Simulation summary

Q: What does transition-state theory on HSE06-D3(BJ)//r2SCAN+rVV10 give for the etch step (*Si)GeHF2 → *SiH + GeF2(g) (GeF2 leaving) on mono-H-terminated Si(111), one H per top-layer Si (periodic surface cell, 1.15 nm² in area) (remark: r2SCAN+rVV10 missed its lab check on barriers)?
A: The log10 of the rate constant of crossing the barrier in s⁻¹ (25 °C) is -18.7, the log10 of the rate constant of crossing the barrier in s⁻¹ (250 °C) is -5.2 and the log10 of the rate constant of crossing the barrier in s⁻¹ (600 °C) is 2.1.

Task: estimate the transition-state theory on ωB97M-V//r2SCAN+rVV10 with a CCSD(T) cluster correction result for the etch step (*NH)(*O)2SiF + HF(g) + HF(g) → (*O)2SiF2···*NH2 + HF(g) (HF adding across the Si-N back bond, with a second HF as the proton's relay; NH in place of one of the site's O neighbours) on hydroxylated α-cristobalite SiO2(101) surface with a single-silanol density of 4.9 OH/nm² (periodic surface cell, 1.63 nm² in area) (remark: r2SCAN+rVV10 missed its lab check on barriers; the products lie above the transition state).
Answer: log10 of the rate constant of crossing the barrier in s⁻¹ (from the adsorbed state, 25 °C) 0.4, log10 of the rate constant of crossing the barrier in s⁻¹ (from the adsorbed state, 250 °C) 5.3 and log10 of the rate constant of crossing the barrier in s⁻¹ (from the adsorbed state, 600 °C) 7.8

Q: What does transition-state theory on HSE06-D3(BJ)//r2SCAN+rVV10 give for the reaction CH3* + H* → CH4(g) (recombinative desorption) at two bonded surface atoms (Si-CH3 and Ge-H) on otherwise hydrogen-terminated Si(110) surface (slab model with a 1.25 nm² lateral cell) (remark: r2SCAN+rVV10 missed its lab check on barriers; a higher saddle may lie on the way)?
A: The log10 of the rate constant of crossing the barrier in s⁻¹ (400 °C) is -6.3, the log10 of the rate constant of crossing the barrier in s⁻¹ (600 °C) is -1.8, the log10 of the rate constant of crossing the barrier in s⁻¹ (800 °C) is 1.1 and the log10 of the rate constant of crossing the barrier in s⁻¹ (1000 °C) is 3.0.